PBEsol on r²SCAN geometries gives the recoil ejection of In from the surface of initially bare amorphous InGaZnO4, then modified (O replaced by 2 F: 7.7 per nm²) (kick along the outward normal to the In atom, which has 2 In-O and 4 In-F bonds to the surface and lies 1.78 Å below the highest atom, 1.16 nm² cell at 0 K) (remark: not checked against measurements; a learned potential made the glass) a frozen-atom removal energy (to take neutral In far away with every atom frozen) of 13.61 eV.